Simulation summary

pristine Rh(111), surface Rh atom (bonded to 9 Rh, and to O of the adsorbate; 0.1 Å above the adsorbate-free surface's top heavy atom; one of 2 alike) beside the adsorbed product of the step OMe* → H2C=O* + H* (earlier: OMe is adsorbed alone), 1.01 nm⁻² coverage
functional: PBEsol ΔSCF on r2SCAN+rVV10 geometries
remark: the product may have lower forms
E$_B$(Rh 3d5/2) (E$_F$ = 0, calibrated to one experimental line): 307.01 eV
ΔBE(Rh 3d5/2) vs. the substrate peak: -0.20 eV